Computed values

compound & system & method & remark & relative energy of the final state (zero = neutral passivated site alone + H$_2$O gas) [eV] \\
\hline
SiO$_2$/Si(001) & Si dangling bond (backed by three Si, a centre of the Pb family) near the interface, 0.9 Å into the Si from interface 1, total charge 0, reaction: Si-F + H2O → Si-OH + HF & RPBE & one path at one site in one model; the products have a lower arrangement; not checked against measurements & 0.91 \\
As DB (backed by 2 Ga + 1 In) near the Al$_2$O$_3$/In$_{0.5}$Ga$_{0.5}$As(110) interface & 1.1 Å into the In0.5Ga0.5As from interface 2, the lower (110) face of In0.5Ga0.5As against Al2O3, total charge 0, reaction: As-H + H2O → As-OH + H2 & HISS & one path at one site in one model; an end point may not be fully relaxed; not checked against measurements & 0.65 \\